{"compound": "ordered Mg2Zn1.5Hg0.5La", "space_group": "Amm2, no. 38", "method": "optB86b-vdW", "remark": "doubtful: it includes the strain energy of another functional's geometry", "energy of mixing ΔE_mix (reference states: Mg2LaZn2 and Mg2LaHg2, both in space group I4/mmm) [meV per atom]": -0.124}